HISS gives a near-interface H_i at the Al0.25Ga0.75N(0001)/Al2O3 interface (5.1 Å from interface 1 into the amorphous Al2O3 layer, Ga-polar Al0.25Ga0.75N(0001) in contact with a-Al2O3, +1 charge state bonded to 1 O, -1 charge state bonded to 2 Al) (remark: one site in one model; a metastable level in HSE06; the H stays a proton, with its electrons on the stack's own atoms; its depth differs with its charge; the same calculation in HSE06 missed its lab check) a transition level above valence band of Al0.25Ga0.75N (0/-1) of 1.90 eV.